First-principles data

near-interfacial H_i defect in the a-Al₂O₃/single-layer WSe₂ heterostructure, 0.4 Å into monolayer WSe₂ from interface 2, bonded to 1 O in charge state +1 and to 1 Al in charge state -1 by HSE06+D3(BJ) (remark: one site in one model; includes a wider rearrangement of the stack; not converged with the cell's size; its depth differs with its charge; this method missed its lab check; includes rebonding) → mass-weighted distortion ΔQ (+1/-1) 8.4 amu^½ Å
ordered Hf₀.₅Zr₀.₅O₂ (space group Pc), complex formed by a F atom occupying an O lattice site and the H interstitial, O site, 1 Hf + 2 Zr neighbours at a mean 2.11 Å, net moment 1 μB at charge -1 and 0 μB at charge -2 by r²SCAN (remark: one charge is never the lowest (negative U)) → total mass-weighted distortion ΔQ (-1/-2) 8.46 amu^½ Å, largest atomic displacement between the -1 and -2 charge states 0.97 Å
monoclinic ZrO2 (space group P21/c), Pt on Zr's site, net spin 1 μB at charge -1 and 0 μB at charge -2, in a metastable form at charge -2 by HISS (remark: one charge is never the lowest (negative U)) → total mass-weighted distortion ΔQ (-1/-2) 2.71 amu^½ Å, largest atomic displacement between the -1 and -2 charge states 0.39 Å
C-type Sc₂O₃, vacant Sc site, Sc site surrounded by 6 O atoms averaging 2.12 Å away, m_tot(q = -1) = 0 μB, m_tot(q = -2) = 1 μB, q = -2 not in its ground-state configuration by DD-r2SCAN (remark: one charge is never the lowest (negative U)) → total mass-weighted distortion ΔQ (-1/-2) 5.23 amu^½ Å, largest atomic displacement between the -1 and -2 charge states 0.81 Å
Si, complex formed by a substitutional Al impurity and a substitutional Sn impurity, spin magnetic moments of 1 and 0 μB in charge states 0 and -1, respectively by HSE06 (remark: the pair isn't bound at some charges) → total mass-weighted distortion ΔQ (0/-1) 1.31 amu^½ Å, largest atomic displacement between the 0 and -1 charge states 0.07 Å
α-quartz SiO2 (space group P3221), C on O's site next to interstitial Cu, net spin 1 μB at charge 0 and 0 μB at charge -1, in a metastable form at charge 0 by HSE06 → total mass-weighted distortion ΔQ (0/-1) 9.01 amu^½ Å, largest atomic displacement between the 0 and -1 charge states 0.94 Å
ZnO, As atom occupying an O lattice site, spin magnetic moments of 0 and 1 μB in charge states +3 and +2, respectively by HSE06 (remark: it has rearranged away from the named sites; the same atoms are lower as another defect; one charge is never the lowest (negative U)) → total mass-weighted distortion ΔQ (+3/+2) 13.57 amu^½ Å, largest atomic displacement between the +3 and +2 charge states 1.01 Å
Al on Ga's site near the interface of amorphous Al2O3 on amorphous InGaZnO4, 2.2 Å into the amorphous InGaZnO4 from interface 1, at a site bonded to 5 O by HSE06 (remark: one site in one model; a metastable level; includes a wider rearrangement of the stack; involves a charge at which the stack's own anions bond to each other; this method missed its lab check; includes rebonding) → mass-weighted distortion ΔQ (+2/+1) 12.3 amu^½ Å